{"formula": "IrCoCuAl", "case": "slab cut parallel to the (110) plane, about 8 Å thick, with Ru for the outermost Al", "xc": "HSE06", "magnetic moment per atom [Bohr magnetons per atom]": 0.84}
{"formula": "BaCuCrTe3", "sg": "P2_1/m, No. 11", "case": "(010) slab, 10.5 Å film", "xc": "r2SCAN+rVV10", "magnetic moment per atom [Bohr magnetons per atom]": 0.50}
{"formula": "Ce2S3 (cerous sulfide)", "case": "slab cut parallel to the (001) plane, about 8 Å thick", "xc": "PBEsol+SOC", "magnetic moment per atom [Bohr magnetons per atom]": 0.37}
{"formula": "CuGeO3 (copper metagermanate)", "sg": "C2/m, No. 12", "case": "2D form, 2 layers", "xc": "r2SCAN", "remark": "not the ground state", "magnetic moment per atom [Bohr magnetons per atom]": 0.20}
{"formula": "Co3NiCu2", "sg": "P-6m2, No. 187", "case": "(11-20) slab, 3.7 Å film", "xc": "r2SCAN", "magnetic moment per atom [Bohr magnetons per atom]": 1.11}
{"formula": "Np2Pt2In", "sg": "P4/mbm, No. 127", "case": "(100) slab, 7.6 Å film", "xc": "r2SCAN", "remark": "not the ground state", "magnetic moment per atom [Bohr magnetons per atom]": 1.65}
{"formula": "MoVPt2Se8", "sg": "P2, No. 3", "xc": "r2SCAN", "remark": "doubtful", "magnetic moment per atom [Bohr magnetons per atom]": 0.08}
{"formula": "FeCo5", "sg": "P4/mmm", "case": "(110) surface, 6.9 Å film", "xc": "rev-vdW-DF2", "magnetic moment per atom [Bohr magnetons per atom]": 1.83}
{"formula": "Co5NiCu", "sg": "R3m", "xc": "r2SCAN", "magnetic moment per atom [Bohr magnetons per atom]": 1.41}
{"formula": "Mn2RuSn", "sg": "F-43m, No. 216", "xc": "PBEsol", "remark": "doubtful", "magnetic moment per atom [Bohr magnetons per atom]": 0.50}
{"formula": "Np2Rh2In", "sg": "P4/mbm, No. 127", "case": "(100) slab, 3.7 Å film", "xc": "HSE06", "magnetic moment per atom [Bohr magnetons per atom]": 1.70}
{"formula": "CoPtNiAl", "sg": "R3m", "case": "(11-20) surface, 8.1 Å film", "xc": "v2-sregTM", "magnetic moment per atom [Bohr magnetons per atom]": 0.53}
{"formula": "CsVSSe2", "sg": "P-1, No. 2", "case": "(010) slab, 13.1 Å film", "xc": "r2SCAN", "magnetic moment per atom [Bohr magnetons per atom]": 0.30}
{"formula": "Co2ZnAl3", "sg": "P4/mmm, No. 123", "xc": "optB86b-vdW", "magnetic moment per atom [Bohr magnetons per atom]": 0.08}
{"formula": "TiVGe", "sg": "P4/nmm", "case": "(001) surface, 14.0 Å film", "xc": "MVS", "magnetic moment per atom [Bohr magnetons per atom]": 0.22}
{"formula": "FeMo3B4", "sg": "Pm, No. 6", "xc": "r2SCAN", "magnetic moment per atom [Bohr magnetons per atom]": 0.38}
{"formula": "MoO2 (molybdenum(IV) oxide)", "case": "slab cut parallel to the (111) plane, about 8 Å thick", "xc": "HSEsol", "magnetic moment per atom [Bohr magnetons per atom]": 0.67}
{"formula": "UCuAs2", "sg": "P4/nmm, No. 129", "case": "(100) slab, 5.9 Å film", "xc": "LDA", "magnetic moment per atom [Bohr magnetons per atom]": 0.48}
{"formula": "Mn2IrAl", "sg": "F-43m", "xc": "r2SCAN", "magnetic moment per atom [Bohr magnetons per atom]": 2.00}
{"formula": "Cr2Rh3Zn", "sg": "P4/mmm", "case": "(101) surface, 5.7 Å film", "xc": "PBEsol", "magnetic moment per atom [Bohr magnetons per atom]": 0.96}
{"formula": "RbRuF6", "sg": "R-3m", "case": "(11-20) surface, 3.9 Å film", "xc": "HSE06", "magnetic moment per atom [Bohr magnetons per atom]": 0.38}
{"formula": "Zr5MnSb2", "sg": "I4/mcm", "case": "(101) surface, 12.2 Å film", "xc": "PBEsol", "magnetic moment per atom [Bohr magnetons per atom]": 0.09}
{"formula": "VMoFe2", "sg": "P4/mmm", "case": "(110) surface, 3.9 Å film", "xc": "BLYP+SOC", "remark": "doubtful", "magnetic moment per atom [Bohr magnetons per atom]": 0.26}
{"formula": "MnPt4CoNi3", "sg": "Imm2, No. 44", "xc": "HSE06", "magnetic moment per atom [Bohr magnetons per atom]": 1.15}
{"formula": "Ru3Rh3Co", "sg": "R3m, No. 160", "case": "(11-20) slab, 6.6 Å film", "xc": "PBEsol", "magnetic moment per atom [Bohr magnetons per atom]": 0.37}
{"formula": "CaCoF4", "sg": "I4_1/a, No. 88", "case": "(001) slab, 8.2 Å film", "xc": "LDA", "magnetic moment per atom [Bohr magnetons per atom]": 0.50}
{"formula": "EuCuGa3", "sg": "I4mm, No. 107", "xc": "HISS", "remark": "not the ground state", "magnetic moment per atom [Bohr magnetons per atom]": 1.41}
{"formula": "NiRhF6", "sg": "P312, No. 149", "xc": "r2SCAN", "magnetic moment per atom [Bohr magnetons per atom]": 0.38}
{"formula": "Mo2VSe5Te", "sg": "Cm, No. 8", "case": "2D form, 2 layers", "xc": "r2SCAN", "magnetic moment per atom [Bohr magnetons per atom]": 0.10}
{"formula": "V2Pd5", "sg": "C2/c, No. 15", "case": "(001) slab, 10.4 Å film", "xc": "HSE06", "magnetic moment per atom [Bohr magnetons per atom]": 0.65}
{"formula": "Fe (elemental iron)", "sg": "P6/mmm, No. 191", "xc": "MGGAC", "magnetic moment per atom [Bohr magnetons per atom]": 2.65, "experimental value": "Fe (Im-3m): saturation moment per atom = 2.218 μB"}
{"formula": "FePtCu", "sg": "Imm2, No. 44", "xc": "TASK", "magnetic moment per atom [Bohr magnetons per atom]": 1.20}